DFT results

Within rev-vdW-DF2, OOH adsorbed on Rh(111) precovered with 6.0 Cl per nm² (1.01 nm² cell) (remark: this method missed its lab check on clean surfaces; an adsorbed state may be short-lived) is found to have an E<sub>f</sub> (vs. H<sub>2</sub>O(g), H<sub>2</sub>(g)) of 3.48 eV.
the reaction CuI* → Cu* + I* on Al/Cu-terminated η2-CuAl(001) (axes b < c < a) was studied in r2SCAN+rVV10//rev-vdW-DF2 (remark: this method puts whole depositions too far uphill), where its Δ<sub>r</sub>E for separately adsorbed species equals 0.51 eV.
The reaction Si-O + CH3OH → Si-OCH3 + H-O of one molecule with one Si-O bond in amorphous carbon-doped silicon oxide (SiCOH) with a methyl/Si molar ratio of unity (represented by Si<sub>22</sub>C<sub>22</sub>O<sub>33</sub>H<sub>66</sub>) (lowest found in a search over such bonds) was studied in r2SCAN on r2SCAN+rVV10 geometries (remark: the same calculation in r2SCAN+rVV10 missed its lab check on reaction energies; the glass is a bond-switching model), where its energy of reaction from the separated gas molecule and glass, negative when energetically favored equals -0.15 eV.
An O atom (bonded to 4 Zn at 1.89 to 2.41 Å) in amorphous In-Ga-Zn-O (In:Ga:Zn = 1:1:4) (defect-free, quenched sample 6) was studied in r²SCAN (remark: such values missed their lab check; a learned potential made the glass), where its ¹⁷O quadrupolar coupling constant C_Q equals 2.01 MHz and its electric-field-gradient (EFG) asymmetry η equals 0.37.
The Bi<sub>Te</sub> defect in zinc-blende CdTe (#216) was studied in r2SCAN+rVV10, where its net atomic charge of Bi from Bader analysis, defect charge state -1 equals -0.46 e.
Ga single atom + V_Te(top) + V_Te(bottom), same column, in free-standing 1H-MoTe<sub>2</sub> monolayer was studied in rev-vdW-DF2 on r2SCAN+rVV10 geometries (remark: not checked against measurements; leaving the opening costs more; at its deepest site the atom has taken the place of one Mo, which it pushed off), where its through-plane migration barrier across the sheet from the deepest site equals 0.82 eV.
Within r2SCAN+rVV10, polar orthorhombic (Pca21) ZrO2 with Ce on 12.5% of the cation sites, with the dopants filling adjacent cation planes in turn, normal to the polar phase's a axis (stress-free, Zr28Ce4O64 cell) is found to have an average Born effective charge of Ce of 5.56 e, an average Born effective charge of Zr of 5.44 e and an average Born effective charge of O of -2.73 e.
Within r2SCAN+rVV10, silicon (100) surface, initially bare with p(2×2) buckled dimers, with 6.8 × 10¹⁴ N atoms/cm² adsorbed (1.18 nm² cell) (remark: a rebuilt layer, which a real surface needn't reach) is found to have a number of broken back bonds per cell of 18.